PBEsol gives Cs3FrH4O4 (space group Cm) an energy difference ΔE with respect to the P1 arrangement having 50% dissimilar-atom pairs of -0.036 meV per atom.
SCAN+rVV10 gives Fe4As3PSe4 (space group P1) (ordered, space group P1, 40% unlike pairs) (remark: doubtful: it includes the strain energy of another functional's geometry) an energy difference ΔE with respect to the P1 arrangement having 50% dissimilar-atom pairs of -1.006 meV per atom.
PBEsol gives Al2Ga3InAs2Sb4 (space group P1) (ordered, space group P1, 36% unlike pairs) an energy difference ΔE with respect to the P1 arrangement having 50% dissimilar-atom pairs of 6.137 meV per atom.
HSE06 predicts that MgGa2Se3Te (space group C2) has an energy difference ΔE with respect to the P1 arrangement having 50% dissimilar-atom pairs of 8.444 meV per atom.
B3LYP gives ordered NiBr0.5Cl1.5 (space group P1) (ordered, space group P1, 36% unlike pairs) (remark: doubtful: it includes the strain energy of another functional's geometry) an energy difference ΔE with respect to the P1 arrangement having 50% dissimilar-atom pairs of -0.725 meV per atom.
HSE06 predicts that Au2BaSiS3Se (space group C2) (ordered, space group C2, 50% unlike pairs) has an energy difference ΔE with respect to the P1 arrangement having 50% dissimilar-atom pairs of -0.628 meV per atom.